Simulation summary

Formula & Symmetry & Case & Method & Remark & Result \\
\hline
reaction SiH3Cl* → SiH3* + Cl* on Si-terminated tetragonal MoSi2(112) precovered with 3.6 (Cp) per nm² & - & 1.65 nm² cell & optB88-vdW//rev-vdW-DF2 & the same calculation in rev-vdW-DF2 missed its lab check on clean surfaces' barriers; the layer rearranges into a higher form than its reference, and a lower one may exist; the barrier may be too high, as the path starts above the reactants' lowest state; the search may have missed a lower arrangement of the layer & reverse activation barrier from the separately adsorbed products 1.52 eV \\
monoclinic ZrO2 & P21/c & Fe migration by the interstitial mechanism, path: the lowest for long-range travel along one line, charge +3 & r2SCAN & a change of spin could lower the barrier; a rival form or path lies close; the supercell may bias an open shell's anisotropy; not checked against measurements & lowest principal value of the saddle's elastic dipole less the ground state's orientation average (positive if it expands the crystal) 0.4 eV; middle principal value of the saddle's elastic dipole less the ground state's orientation average (positive if it expands the crystal) 7.5 eV; highest principal value of the saddle's elastic dipole less the ground state's orientation average (positive if it expands the crystal) 19.4 eV \\